r2SCAN+rVV10 predicts that the antipolar Pbca phase of ZrO$_2$ with Y and Ta substituted on 12.5% and 12.5% of the cation sites, respectively (stress-free, one quasi-random Zr24Y4Ta4O64 cell) (remark: not checked against measurements) has an energy relative to the polar o-phase (Pca2_1) of -12.3 meV per formula unit.
DFT-r2SCAN predicts that Pbcn HfO$_2$ with Si on 6.25% of cation sites and uncompensated O vacancies on 1.56% of O sites (stress-free, one quasi-random Hf30Si2O63 cell) (remark: not checked against measurements) has an energy relative to the polar o-phase (Pca2_1) of 19.3 meV per formula unit.
r2SCAN+rVV10 predicts that t-ZrO$_2$:Ba (P42/nmc) with 3.12% Ba on the cation sublattice and 1.56% charge-compensating V_O on the O sublattice (stress-free, one quasi-random Zr31BaO63 cell) (remark: this method missed its lab check) has an energy relative to the polar o-phase (Pca2_1) of 27.5 meV per formula unit.
DFT (LDA) gives monoclinic (P21/c) HfO2 with Y on 3.12% of the cation sites and Ta on 3.12% of the cation sites (stress-free, one quasi-random Hf30YTaO64 cell) (remark: not checked against measurements) an energy relative to the polar o-phase (Pca2_1) of -46.4 meV per formula unit.
DFT-PBEsol gives Mg-substituted m-phase Hf$_{0.5}$Zr$_{0.5}$O$_2$ (P21/c) with a Mg cation fraction of 3.12% and a compensating O-vacancy fraction of 1.56% (stress-free, one quasi-random Zr16Hf15MgO63 cell) (remark: not checked against measurements) an energy relative to the polar o-phase (Pca2_1) of -54.6 meV per formula unit.
DFT (LDA) predicts that t-ZrO$_2$:Er (P42/nmc) with 6.25% Er on the cation sublattice and 1.56% charge-compensating V_O on the O sublattice (stress-free, one quasi-random Zr30Er2O63 cell) (remark: the same calculation in r2SCAN+rVV10 missed its lab check) has an energy relative to the polar o-phase (Pca2_1) of -21.8 meV per formula unit.
DFT (LDA) predicts that tetragonal (P42/nmc) ZrO2 with Gd on 6.25% of the cation sites and F on 3.12% of the anion sites (stress-free, one quasi-random Zr30Gd2O62F2 cell) (remark: the same calculation in r2SCAN+rVV10 missed its lab check) has an energy relative to the polar o-phase (Pca2_1) of 6.9 meV per formula unit.
HSE06 on r2SCAN+rVV10 geometries predicts that P21/c ZrO$_2$ co-doped with 3.12% Y on the cation sublattice and 1.56% F on the anion sublattice (stress-free, one quasi-random Zr31YO63F cell) (remark: not checked against measurements) has an energy relative to the polar o-phase (Pca2_1) of -59.7 meV per formula unit.
HSE06 on r2SCAN+rVV10 geometries gives tetragonal (P42/nmc) ZrO$_2$ doped with Sc on 6.25% of the cation sites, with compensating vacancies on 1.56% and uncompensated vacancies on 1.56% of the O sites (stress-free, one quasi-random Zr30Sc2O62 cell) (remark: the same calculation in r2SCAN+rVV10 missed its lab check) an energy relative to the polar o-phase (Pca2_1) of 11.4 meV per formula unit.
r2SCAN+rVV10 predicts that m-ZrO$_2$ (space group P21/c) with substitutional La at 6.25% and Y at 6.25% of cation sites plus charge-compensating vacancies at 3.12% of O sites (stress-free, one quasi-random Zr28La2Y2O62 cell) (remark: not checked against measurements; the polar phase is strongly distorted) has an energy relative to the polar o-phase (Pca2_1) of -3.6 meV per formula unit.
DFT-PBEsol gives tetragonal (P42/nmc) HfO$_2$ co-doped with 6.25 at.% In and 6.25 at.% Ta (cation basis) (stress-free, one quasi-random Hf28In2Ta2O64 cell) (remark: the same calculation in r2SCAN+rVV10 missed its lab check) an energy relative to the polar o-phase (Pca2_1) of 67.7 meV per formula unit.
DFT-PBEsol gives monoclinic (P21/c) HfO2 with Al on 3.12% of the cation sites, Gd on 3.12% of the cation sites and compensating vacancies on 1.56% of the O sites (stress-free, one quasi-random Hf30AlGdO63 cell) (remark: not checked against measurements) an energy relative to the polar o-phase (Pca2_1) of -57.4 meV per formula unit.